Within GGA-PBEsol, InN6Sc4Y [Cm] (ε = -4.5% along [010], all other strain components zero) is found to have a hole conductivity effective mass (directional harmonic mean) of 0.423 m_0 and a uniaxial stress σ (positive in tension) of -21.06 GPa.
Within r²SCAN, ordered Sn0.5Ge0.5 [P-3m1] is found to have a volume per atom of 28.8 A^3/atom.